crystal & symmetry & case & theory & remark & electron affinity (EA) [eV] & expt. \\
\hline
Mg2 S3 Se1 Zn2 & P3m1 & (11-20) face, 7.9-Å-thick slab & PBEsol & - & 3.42 & - \\
Bi3 Sb1 Se1 Te5 & Pm & 2D form, 2 monolayers & PBE+D3(BJ) & doubtful & 4.35 & - \\
Ge1 Mg1 N2 & P3m1 & (11-20) face, 9.6-Å-thick slab & HSE06@PBE & - & 3.66 & - \\
monoclinic HfO2 & P21/c & (001) surface, 10.3 Å film & LDA & - & 3.77 & HfO2 (phase not stated): electron affinity 2.5 eV \\
ordered Sn$_{0.5}$Ge$_{0.25}$Si$_{0.25}$ & R3m & (11-20) face, 6.4 Å thick hydrogen-passivated film & HSEsol & - & 3.28 & - \\
ordered W$_{0.5}$Mo$_{0.5}$Se$_{2}$ & C2/m & 2D form, 2 monolayers & rev-vdW-DF2 & - & 4.10 & - \\
half-Heusler LiCdAs & F-43m & (110) surface, 4.5 Å film & HSE06 & - & 3.04 & - \\
Cd1 Se1 & - & (10-10) thin film, thickness ~15 Å, Te replacing the outermost Se atoms & PBEsol & - & 4.51 & - \\
Ge1 S1 Sn2 Te2 & P3m1 & (11-20) face, 8.4-Å-thick slab & PBE & - & 3.92 & - \\
As1 P1 Se10 Ti2 Tl2 & Cm & 2D form, 2 monolayers & LDA & - & 5.10 & - \\
chalcopyrite MgSiN$_{2}$ & - & (110) face, 8.1-Å-thick slab & PBE & - & 2.75 & - \\
ordered Cd$_{0.5}$Zn$_{0.5}$S & P3m1 & (11-20) face, 7.9-Å-thick slab & revPBE & - & 3.80 & - \\
ordered W$_{0.5}$Mo$_{0.5}$O$_{3}$ & Amm2 & 2D form, thickness 1 layer & HSE06 & doubtful & 8.00 & - \\
HfZrO4 & P21/c & (001) surface, 5.4 Å film & PBEsol & - & 3.18 & - \\
cubic InN & - & (110) face, 3.5-Å-thick slab & PBE & - & 4.24 & InN (P63mc): electron affinity 5.8 eV (approximate value) \\
pyrite-type ZnSe$_{2}$ & - & (110) face, 8.8-Å-thick slab & PBEsol & - & 4.31 & - \\